Calculated properties

With r2SCAN+U shifted to the HSE06 gap, we obtain for Fe2OF3 (space group Imma) a computed absorption onset relative to the band gap of 1.64 eV, an optical absorption edge at 10 μm⁻¹ (direct transitions only) of 3.17 eV, an α at 589 nm (direct transitions only) of 0.00 per μm and a maximum theoretical PV efficiency for a 0.5-micrometer-thick absorber (direct absorption only) of 2.3 %.

With r2SCAN shifted to the HSE06 gap, we obtain for Li2MgNpS4 (space group P2/m) a computed absorption onset relative to the band gap of 0.18 eV, an optical absorption edge at 10 μm⁻¹ (direct transitions only) of 2.79 eV, an α at 589 nm (direct transitions only) of 0.00 per μm and a maximum theoretical PV efficiency for a 0.5-micrometer-thick absorber (direct absorption only) of 8.7 %.

Calculations on CrVS4 (space group C2) with r2SCAN+rVV10 shifted to the HSE06 gap yield a computed absorption onset relative to the band gap of 0.30 eV, an optical absorption edge at 10 μm⁻¹ (direct transitions only) of 1.11 eV, an α at 589 nm (direct transitions only) of 30 per μm and a maximum theoretical PV efficiency for a 0.5-micrometer-thick absorber (direct absorption only) of 17.8 %.

Calculations on NaLiRuCl6 (space group P-31c) with r2SCAN shifted to the HSE06 gap yield a computed absorption onset relative to the band gap of 0.05 eV, an optical absorption edge at 10 μm⁻¹ (direct transitions only) of 1.85 eV, an α at 589 nm (direct transitions only) of 0.060 per μm and a maximum theoretical PV efficiency for a 0.5-micrometer-thick absorber (direct absorption only) of 17.1 %.

Calculations on ZnPuO4 (space group Pnc2) with r2SCAN shifted to the HSE06 gap yield a computed absorption onset relative to the band gap of 0.36 eV, an optical absorption edge at 10 μm⁻¹ (direct transitions only) of 2.75 eV, an α at 589 nm (direct transitions only) of 0.00 per μm and a maximum theoretical PV efficiency for a 0.5-micrometer-thick absorber (direct absorption only) of 8.8 %.

With r2SCAN+rVV10 shifted to the HSE06 gap, we obtain for NpO2I (space group P2_1/m) a computed absorption onset relative to the band gap of 0.13 eV, an optical absorption edge at 10 μm⁻¹ (direct transitions only) of 2.14 eV, an α at 589 nm (direct transitions only) of 8.7 per μm and a maximum theoretical PV efficiency for a 0.5-micrometer-thick absorber (direct absorption only) of 26.1 %.

With r2SCAN shifted to the HSE06 gap, we obtain for Na3Ca3IO8 (space group R-3m) a computed absorption onset relative to the band gap of 0.17 eV, an optical absorption edge at 10 μm⁻¹ (direct transitions only) of 5.93 eV, an α at 589 nm (direct transitions only) of 0.00 per μm and a maximum theoretical PV efficiency for a 0.5-micrometer-thick absorber (direct absorption only) of 7.4 %.

Calculations on Ca4Sb2S (space group I4/mmm) with r2SCAN+rVV10 shifted to the HSE06 gap yield a computed absorption onset relative to the band gap of 0.58 eV, an optical absorption edge at 10 μm⁻¹ (direct transitions only) of 2.36 eV, an α at 589 nm (direct transitions only) of 2.5 per μm and a maximum theoretical PV efficiency for a 0.5-micrometer-thick absorber (direct absorption only) of 14.9 %.

With r2SCAN+rVV10 shifted to the HSE06 gap, we obtain for Ba4GeAs4 (space group P4_2/nmc) a computed absorption onset relative to the band gap of 0.46 eV, an optical absorption edge at 10 μm⁻¹ (direct transitions only) of 1.71 eV, an α at 589 nm (direct transitions only) of 18 per μm and a maximum theoretical PV efficiency for a 0.5-micrometer-thick absorber (direct absorption only) of 18.0 %.

Calculations on Sr2Zn3As2O2 (space group I4/mmm) with r2SCAN shifted to the HSE06 gap yield a computed absorption onset relative to the band gap of 0.36 eV, an optical absorption edge at 10 μm⁻¹ (direct transitions only) of 3.33 eV, an α at 589 nm (direct transitions only) of 1.7 per μm and a maximum theoretical PV efficiency for a 0.5-micrometer-thick absorber (direct absorption only) of 19.7 %.

Calculations on RbHgBeF6 (space group C2) with r2SCAN shifted to the HSE06 gap yield a computed absorption onset relative to the band gap of 0.10 eV, an optical absorption edge at 10 μm⁻¹ (direct transitions only) of 2.07 eV, an α at 589 nm (direct transitions only) of 13 per μm and a maximum theoretical PV efficiency for a 0.5-micrometer-thick absorber (direct absorption only) of 11.2 %.

With r2SCAN+rVV10 shifted to the HSE06 gap, we obtain for HgCd2Se2S (space group Cmc2_1) a computed absorption onset relative to the band gap of 0.05 eV, an optical absorption edge at 10 μm⁻¹ (direct transitions only) of 2.63 eV, an α at 589 nm (direct transitions only) of 7.3 per μm and a maximum theoretical PV efficiency for a 0.5-micrometer-thick absorber (direct absorption only) of 31.6 %.